Calculated properties

Compound	Case	Method	Remark	ΔE<sub>seg</sub> (bulk Ru substitutional reference, negative = exothermic segregation) [eV]
Mo solute at the (11-21)[1-100] symmetrical tilt grain boundary in hcp Ru	one solute per 0.84 nm² of GB, occupying the Ru site that is most compressed	DFT (r2SCAN)	this method missed its lab check	-0.06